First-principles data

C substituting for B in Mg2BeRh5B2 (space group P4/mbm) (1 in 8) was studied in PET-OMat-S (machine-learned potential), where its substitution energy equals 1.66 eV.
Zr$_{Al}$ in PdAl$_{2}$ (space group Fm$\bar{3}$m) (1-in-16 replacement) was studied in r²SCAN, where its substitution energy equals 0.73 eV.
Within DFT-LDA, Co$_{Cu}$ in L10 AuCu (space group P4/mmm) (1-in-16 replacement) (remark: doubtful: it includes the strain energy of another functional's geometry) is found to have a substitution energy of 1.13 eV.
Ir$_{Co}$ (8-fold site) in Co$_{3}$Cu$_{2}$Al$_{8}$ (space group Cmmm) (1-in-6 replacement) was studied in r²SCAN, where its substitution energy equals -1.41 eV.
Within HSE, Hf$_{Sc}$ in ScAlGe (space group P4/nmm) (1-in-8 replacement) is found to have a substitution energy of 0.24 eV.
Within HSE, Zr substituting for La in La2HfO5 (space group Cmcm) (1 in 8) is found to have a substitution energy of 1.74 eV.
An indium-on-gold substitution (InAu) in Nb3AuN (space group R-3m) (1 in 7) was studied in HSE, where its substitution energy equals 0.51 eV.
Within DFT-LDA, Hf$_{Ti}$ in TiIrCo$_{2}$ (space group P4/mmm) (1-in-8 replacement) (remark: doubtful: it includes the strain energy of another functional's geometry) is found to have a substitution energy of 0.11 eV.
Within BLYP, Sn$_{V}$ (7-fold site) in V$_{5}$S$_{4}$ (space group I4/m) (1-in-15 replacement) (remark: doubtful: it includes the strain energy of another functional's geometry) is found to have a substitution energy of 4.88 eV.
Within r²SCAN+rVV10, Zn substituting for Co (next to 8 Co and 4 Rh) in Rh4Co5 (space group I4/mmm) (1 in 15) is found to have a substitution energy of -0.22 eV.
Ca substituting for Ag (site 2 of 2) in Ag3PS4 (space group Pmn21) (1 in 12) was studied in HSE (remark: doubtful: it includes the strain energy of another functional's geometry), where its substitution energy equals -1.57 eV.
Ag$_{Bi}$ in Pt$_{5}$GaBi (space group P4/mmm) (1-in-4 replacement) was studied in r²SCAN, where its substitution energy equals 0.93 eV.